First-principles data

* SiH3SiH2 adsorbed on a silicon-terminated C54 TiSi2(111) surface already carrying 3.7 N(CH3)2 per square nanometer, cell cross-section 1.36 nm^2: rev-vdW-DF2 shortest Si_ads–Si_surf distance 2.33 angstrom, shortest Si–Ti bond length between adsorbate and surface 2.79 angstrom, shortest H–Ti bond length between adsorbate and surface 1.98 angstrom, r_max(Si–H), adsorbate-internal bonds 1.60 angstrom, Si–Si bond length in the adsorbate 2.35 angstrom
* SiH3SiH2SiH2 adsorbed on Si-terminated t-MoSi2(112): rev-vdW-DF2 shortest Si_ads–Si_surf distance 2.35 angstrom, intra-adsorbate Si–H bond length 1.50 angstrom, Si–Si bond length in the adsorbate 2.35 angstrom